Calculated properties

molybdenum phosphide (P-6m2), interstitial Cl, lowest-energy site, Cl coordinated by 3 Mo and 6 P, Cl from HCl with H2 as by-product; r2SCAN+rVV10 on rescaled r2SCAN geometries (remark: not checked against measurements); E_sol (no ZPE) 7.26 eV; heat of solution with the ZPE correction calculated in r2SCAN 7.29 eV
amorphous Ga-Zn mixed oxide with a molar Ga-to-Zn ratio of 1:2, Zn atom (bonded to 4 O at 1.91 to 2.14 Å), defect-free, melt-quenched sample 5; r2SCAN meta-GGA (remark: such values missed their lab check; a learned potential made the glass); ⁶⁷Zn quadrupolar coupling constant C_Q 24.8 MHz; η (EFG) 0.83
polar orthorhombic (Pca21) HfO2 with La on 3.12% of the cation sites, Y on 3.12% of the cation sites and compensating vacancies on 1.56% of the O sites, stress-free, one quasi-random Hf30LaYO63 cell, uniform polarization reversal with oxygen crossing the cation planes, through Pbcm; r2SCAN+rVV10; mean anion shift relative to the cation sublattice 0.689 angstrom; average dynamical charge per anion along the switching path -2.05 e
tetragonal α-cristobalite SiO2(101) with 4.9 singly hydroxylated Si per nm², one impact of a neutral 25 eV Ar atom, normal incidence, impact parameter 0.60 Å to H (0.1 Å above the top) and 1.31 Å to O (0.3 Å below the top), slab at 0 K; r2SCAN molecular dynamics (remark: not checked against measurements; one trajectory, not a mean); relaxed depth of the Ar that stays below the host's highest atom, negative above it 3.3 angstrom; distance from the Ar that stays to the nearest O atom (after relaxing) 2.59 Å; broken-bond count in the slab among the atoms that remain, after relaxation 0.00; newly formed bond count in the slab among the atoms that remain, after relaxation 0.00
monoclinic hafnia (P2_1/c), substitutional F on the O site paired with substitutional S on the O site, minimum-energy configuration at every charge state; r2SCAN meta-GGA (remark: not checked against measurements); lowest eigenvalue of the elastic dipole tensor in charge state -1, with the Fermi level at the VBM (positive for lattice expansion) 7.9 eV; middle of the three eigenvalues of the elastic dipole P, charge state q = -1, Fermi level pinned at the VBM, P > 0 for expansion 17.5 eV; maximum eigenvalue of the elastic dipole tensor P_ij for q = -1 and E_F = E_VBM (positive = expansive) 23.7 eV
substitutional Sb on the Ni site in amorphous Ni55W45, mean of the per-site values; RPBE on r2SCAN geometries (remark: the same calculation in r2SCAN missed its lab check; a learned potential made the glass; only 2 sites gave a value; sites were chosen for an easy hop of the host's atom); activation energy of the vacancy hop relative to that of Ni itself (difference in barriers minus vacancy binding) -0.61 eV
MgO2Zn (Pmc2_1), interstitial Ni, ordered alloy; DD-RSH-CAM (remark: a lower state may be missing; a further charge may be stable; this method missed its lab check); highest stable defect charge state 2 e; minimum stable charge q_min 0.00 e
amorphous In-Zn mixed oxide with a molar In-to-Zn ratio of 2:1, O atom (bonded to 3 In; to 4 In without the defect; 2.35 Å from the defect) at an O vacancy (charge +2; the missing O was bonded to 3 In and 1 Zn; nearest metals In at 2.3 Å, In at 2.5 Å, In at 2.6 Å, In at 2.8 Å and Zn at 2.9 Å); r2SCAN meta-GGA (remark: such values missed their lab check; a learned potential made the glass; includes a lasting rearrangement of the glass); ¹⁷O C_Q 6.60 MHz; η (EFG) 0.43
tetragonal STO (I4/mcm), substitutional Hg on the Ti site, spin magnetic moments of 0 and 1 μB in charge states +2 and +1, respectively; HSE06 hybrid DFT (remark: one charge is never the lowest (negative U); depends on the cell's size; may include a distortion of the host itself; such barriers missed their lab check, and real ones can be far lower); classical e⁻ capture barrier (CCD curve crossing, q_initial = +2) 0.17 eV; electron capture barrier from Marcus theory (initial charge state +2) 0.23 eV; classical hole trapping barrier from configuration-coordinate potential energy curves, defect charge +1 before capture 0.00 eV; non-radiative hole-capture barrier by Marcus theory, starting from charge state +1 0.00 eV
pristine Rh(111), band of the symmetric Rh-Al stretch of Al bonded to two C and three Rh (mixed with the motion of the slab's own bonds; one mode per cell) at the reacting site after the step AlMe3 → AlMe2* + Me*, 1.0 nm² supercell; rev-vdW-DF2 (remark: the product may have lower forms); average bond length for the stretching mode 2.447 angstrom
an extra O atom in amorphous Ru50Ti50, in one cell, at the highest saddle of the easiest endless path, with nearby atoms Ti 1.92, Ti 2.00, Ti 2.02, Ru 2.11, Ru 2.19 Å away; r2SCAN meta-GGA (remark: a learned potential made the glass; no mode is imaginary here, as the unstable one also moves the host); wavenumber of the lowest of three localised oxygen modes in a rigid host 306 1/cm; vibrational wavenumber of O in the frozen host (intermediate of three modes) 405 1/cm; highest of the three normal-mode frequencies of oxygen in a rigid host 534 1/cm
layered hexagonal (held flat) AlN with Mg on 12.5% of the cation sites and Zr on 12.5% of the cation sites, with the dopants filling adjacent basal planes in turn, Al36Mg6Zr6N48 supercell, zero stress; HSE06 on r2SCAN+rVV10 geometries (remark: not checked against measurements); valence-band-edge shift from the wurtzite phase, referenced to the anions 0.22 eV; conduction band minimum relative to that of the wurtzite phase, anion-aligned 0.59 eV
germanium dangling bond with two Si back-bonds and one Ge back-bond near the SiO2/Si0.75Ge0.25(001) interface, Si0.75Ge0.25 relaxed, 1.4 Å into the Si0.75Ge0.25 from interface 1, total charge 0, reaction: Ge• + H2 → Ge-H + H; HISS (remark: one path at one site in one model; an end point may not be fully relaxed; the same calculation in HSE06 missed its lab check); reaction energy from isolated reactants to isolated products 1.39 eV
the gas-phase protolysis SiH2Cl2 + CH3CH2OH → SiHCl2OCH2CH3 + H2; PBE0-D3(BJ)//ωB97X-D3(BJ); ΔH of reaction at 298 K -103.2 kJ/mol
As dangling bond (backed by one As, one Ga and one In) with added O near the interface of Al2O3 on As-terminated In0.5Ga0.5As(001), in the In0.5Ga0.5As, 0.9 Å away from interface 1 with Al2O3, top (001) face, arsenic termination; HSE06 hybrid DFT (remark: one site in one model; a metastable level; a lower structure may be missing; the passivant doesn't stay bonded at the defect; the defect moves or rebonds away from this site; this method missed its lab check); energy of the -2/-3 transition level relative to the valence-band edge of In0.5Ga0.5As 0.37 eV
gas-phase reaction Mo(MeCp)(CO)(NO) + Si(CH3)(OSiH3)3 → Mo(Si(OSiH3)3)(MeCp)(CH3)(CO)(NO), second reactant: a molecular model of a methyl; surface modeled: a low-k organosilicate; ωB97X-D3(BJ) (remark: the path may end in a higher isomer of the product); net atomic charge of Mo in the product from Hirshfeld population analysis 0.39 e
aqueous conversion of [Pb(C4H3O6)(H2O)2]⁻ (square pyramidal, singlet, ligand bound by 1 alcohol O, 1 alcohol OH and 1 carboxyl O, protonated at coordinated alcohol O) to [Pb(C4H3O6)(H2O)]⁻ (seesaw, singlet, ligand bound by 1 alcohol O, 1 alcohol OH and 1 carboxyl O, protonated at coordinated alcohol O), balanced by liquid water; ligand, in any protonation state: L-tartrate; ωB97M-V/SMD//B3LYP-D4 with 12 explicit outer waters and a learned potential's vibrations (remark: not checked against measurements; unsure by about 10 kJ/mol); ΔG° at 25 °C 3.0 kJ/mol
4H-SiC (P63mc), As on Si's site next to B on Si's site, 4H polytype, charge 0, on the Si site with 4 C at 1.88 to 1.89 Å and the Si site with 4 C at 1.89 to 1.90 Å, atom: C with 1 B at 1.77 Å, 2 Si at 1.90 to 1.91 Å and 1 As at 1.93 Å, 1.8 Å from the defect; r2SCAN meta-GGA; ground-state Bader charge of C -2.07 e; change in C Bader charge relative to the perfect crystal 0.66 e
clean (10-10) facet of GaN, ordered monolayer of the phosphonic acid C6H6F9O3P (R-PO(OH)2 → RPO3H* + H*, R = 1H,1H,2H,2H-perfluorohexyl, H* on a surface anion); rev-vdW-DF2 (remark: not checked against measurements; a small difference, which magnifies errors; at one density or more, protons moved, so the layer isn't quite the equation's product); reaction energy per additional molecule as coverage goes from 2.03 to 2.43 nm⁻² (negative if favourable) -4.9 eV; reaction energy per additional molecule as coverage goes from 2.43 to 3.04 nm⁻² (negative if favourable) -6.1 eV
adsorbed AlH(CH3)2 splitting into adsorbed AlH(CH3) and adsorbed CH3 on the Al-terminated (100) facet of RuAl, precovered with 11.2 CO nm⁻², 1.07 nm² surface supercell; optB88-vdW//rev-vdW-DF2 (remark: the same calculation in rev-vdW-DF2 missed its lab check on clean surfaces' barriers; the layer rearranges into a higher form than its reference, and a lower one may exist; the barrier may be too low, as DFT didn't follow the whole path); energy of the activated complex relative to the reactant in the gas phase 1.68 eV
ScAl (Pm-3m), Y migration by the vacancy mechanism, on Sc's site, paired with a vacancy of Sc; r2SCAN meta-GGA; Bader atomic charge of yttrium in the transition-state configuration 1.25 e; Y magnetic moment at the saddle point 0 Bohr magnetons; relaxation volume ΔV_rel at the transition state 7.6 Å³; minimum Y-Al distance at the transition state 2.94 angstrom; minimum Y-Sc distance at the transition state 3.23 angstrom
lone Ta adatom at a step of Ir(100) whose edge runs along a close-packed row; transition-state theory on PBEsol with r2SCAN+rVV10's prefactor (remark: the same calculation in r2SCAN+rVV10 missed its lab check on barriers); periphery-diffusion hopping rate per path along the foot of the step at 25 °C 1.7e-05 s⁻¹; periphery-diffusion hopping rate per path along the foot of the step at 100 °C 0.050 s⁻¹; periphery-diffusion hopping rate per path along the foot of the step at 250 °C 460 s⁻¹; periphery-diffusion hopping rate per path along the foot of the step at 400 °C 72000 s⁻¹
amorphous In-Ga-Zn-O (In:Ga:Zn = 5:1:6), Ga atom (bonded to 4 O; 2.89 Å from the defect) at interstitial H (charge +1; as a hydroxyl; nearest metals In at 2.6 Å, Zn at 2.7 Å, In at 2.8 Å, In at 2.8 Å and Ga at 2.9 Å); r2SCAN meta-GGA (remark: such values missed their lab check; a learned potential made the glass; the sign means little, as η is near 1); ⁷¹Ga quadrupole coupling C_Q (eQV_zz/h) 11.2 MHz; η (EFG) 0.90
the gas-phase dissociative electron attachment e⁻ + NbF4(OiPr) → NbF4⁻ + OiPr; B2GP-PLYP-D3(BJ)//ωB97X-D3(BJ) (remark: not checked against measurements); thermodynamic threshold (T = 0 K) 2.62 eV
Cl interstitial in amorphous In-Zn-O (In:Zn = 1:5), site mean; HSE06 + transition-state theory with r2SCAN prefactors (remark: a learned potential made the glass; not checked against measurements; a lower hop is often missed; one hop doesn't show how mobile it is); log10 of the Cl jump frequency per second via the lowest-barrier path, q = -1, at 100 °C -5.1; log10 of the Cl jump frequency per second via the lowest-barrier path, q = -1, at 250 °C 0.2; log10 of the Cl jump frequency per second via the lowest-barrier path, q = -1, at 400 °C 3.1
Ni adatom on freestanding monolayer 1T-SnS2; r2SCAN+rVV10 + SOC (remark: the adatom has sunk in, nearly as a split interstitial; such values missed their lab check); (+/0) CTL above the VBM 0.88 eV; (+/0) CTL below the CBM 1.08 eV; vacuum-referenced (+1/0) charge transition level -6.23 eV
clean rutile SnO2 (110) surface, ordered monolayer of the amine C10H6F17N (R-NH2 → RNH2*, R = 1H,1H,2H,2H-perfluorodecyl), 1.86 molecules per square nanometre, with 2 in the computational cell; rev-vdW-DF2 (remark: this kind of calculation missed its lab check; sensitive to the slab's thickness); monolayer thickness (top atom of the uncoated surface to top atom of the molecules, excluding H) 8.1 angstrom
MgZnO2 (Pmc21) with Ge on 6.25% of the Zn sites (1.3×10²¹ cm⁻³), ordered alloy, periodic array of neutral dopants, at the undoped r2SCAN lattice, site symmetry m, no spin-orbit coupling; HSE06 on r2SCAN geometries (remark: not checked against measurements; another form is close in energy, and other methods may prefer it); calculated gap between occupied and unoccupied bands of the doped supercell at the sampled k-points 2.288 eV
monoclinic ZrO2 (P21/c), Se on O's site, charge -1, spin 1/2, on the O site with 3 Zr at a mean 2.09 Å, about C1 symmetry, nucleus: Zr with 7 O at 2.06 to 2.29 Å, 3.13 Å from the atom with the most spin; r2SCAN on HSE06 geometries (remark: not checked against measurements); ⁹¹Zr quadrupole coupling constant C_Q -7.40 MHz
bare Mo(110), C atom (in C8H20N2Si; bonded to 3 H and C; 4.0 Å above the adsorbate-free surface's top heavy atom; one of 2 alike) of reacted SiH2(NEt2)2 (split into C8H21N2Si (on Mo) and H (on Mo)), coverage 0.65 per nm²; RPBE ΔSCF on r2SCAN+rVV10 geometries (remark: its lab check passed, but had no case like this; other products may be lower); C 1s core-level binding energy (CLBE, Fermi-level reference, aligned to one measured peak) 284.69 eV
1T-HfS2 (P-3m1), interstitial K, in the growth that favours it most, with chemical potentials relative to the elements of -1.95 eV for K; r2SCAN+rVV10 with HSE06 band edges + a hydrogenic model with r2SCAN's band mass (remark: a lower state may be missing; not converged with the cell's size; not checked against measurements); defect formation energy at the valence band maximum (q = 0) 1.77 eV
ZnO (P63mc) with V on 6.25% of the Zn sites (2.6×10²¹ cm⁻³), periodic array of neutral dopants, at the undoped r2SCAN lattice, no spin-orbit coupling; r2SCAN meta-GGA (remark: not checked against measurements); Fermi level relative to the conduction band minimum of the undoped host at the same electron concentration with a jellium background 1.785 eV